With r2SCAN+rVV10, we obtain for triclinic TlSbS2 an electron density-of-states effective mass of 1.7 m₀, an effective density of states in the conduction band at 300 K of 5.4e+19 cm⁻³, an energy difference between the first and second conduction bands of 0.01 eV, an effective mass of holes of 0.59 m₀, a m*_DOS,h of 0.95 m₀ and a valence-band effective DOS at 300 K of 2.3e+19 cm⁻³.
With r2SCAN+rVV10, we obtain for trigonal Sn2Sb2Se5 (P-3m1) a 4p-projected electron count per Se site in the occupied bands of 4.5 and a VBM-referenced center of mass of the occupied Se 4p partial DOS of -3.25 eV.
With DFT-r2SCAN, we obtain for monoclinic NpCuSe2 (P21/c) a 3d-projected electron count per Cu site in the occupied bands of 9.8, a VBM-referenced center of mass of the occupied Cu 3d partial DOS of -2.60 eV, a 6d-projected electron count per Np site in the occupied bands of 2.0, a 5f-projected electron count per Np site in the occupied bands of 4.2, a VBM-referenced center of mass of the occupied Np 5f partial DOS of -0.75 eV and a 4p-projected electron count per Se site in the occupied bands of 4.6.
Calculations on tetragonal Cr2AgTbO8 (I-4m2) with DFT-r2SCAN yield an electron density-of-states effective mass of 1.5 m₀, an effective density of states in the conduction band at 300 K of 4.8e+19 cm⁻³, an energy difference between the first and second conduction bands of 0.16 eV, an effective mass of holes of 3.8 m₀, a m*_DOS,h of 3.1 m₀ and a valence-band effective DOS at 300 K of 1.4e+20 cm⁻³.
With DFT-r2SCAN, we obtain for tetragonal PtCoZr4 (P4/mcc) an incompressibility of 115 GPa.
Calculations on rhombohedral VTiC2 (R-3m) with DFT-r2SCAN yield a 3d-projected electron count per Ti site in the occupied bands of 2.8, a 3d-projected electron count per V site in the occupied bands of 3.7, a centroid of the occupied V 3d PDOS (E_F = 0) of -3.62 eV, a 2p-projected electron count per C site in the occupied bands of 3.3 and a centroid of the occupied C 2p PDOS (E_F = 0) of -3.98 eV.
With r2SCAN+rVV10, we obtain for triclinic TiAg2BaSe3S (P1) an E_above_hull of 47 meV atom⁻¹, a cohesive energy per atom of 4.24 eV per atom and a ρ of 5.35 g/cm³.
Calculations on orthorhombic CoNiGeO4 (Imma) with r2SCAN+U yield an E_form of -1.58 eV per atom.